First-principles data

## LaVSe4 (P-1)
r2SCAN+rVV10 results
electron effective mass parallel to the layers: 1.5 m0
me* (DOS): 3.6 m0
NC (300 K): 1.7e+20 per cm³
energy of the next conduction band above the lowest one: 0.19 eV
effective mass of holes: 1.2 m0
in-plane effective mass of holes: 1.0 m0

## monoclinic C4H17N2O12P3Zn2 (Pc, no. 7)
r2SCAN+rVV10 results
electron effective mass parallel to the layers: 0.85 m0
me* (DOS): 0.95 m0
NC (300 K): 2.3e+19 per cm³
energy of the next conduction band above the lowest one: 0.34 eV
effective mass of holes: 12 m0
in-plane effective mass of holes: 9.2 m0

## monoclinic AgS2Cl (C2/m, no. 12)
r2SCAN+rVV10 results
electron effective mass parallel to the layers: 0.34 m0
me* (DOS): 0.79 m0
NC (300 K): 1.8e+19 per cm³
energy of the next conduction band above the lowest one: 0.72 eV
effective mass of holes: 0.40 m0
in-plane effective mass of holes: 0.55 m0

## monoclinic PuO2(SeO3) (P21/m, no. 11)
r2SCAN+rVV10 results
electron effective mass parallel to the layers: 14 m0
me* (DOS): 14 m0
NC (300 K): 1.4e+21 per cm³
spacing of the two lowest conduction bands in the spin channel of the CBM: 0.00 eV
ΔE from CBM to opposite-spin CBM: 0.39 eV
effective mass of holes: 5.5 m0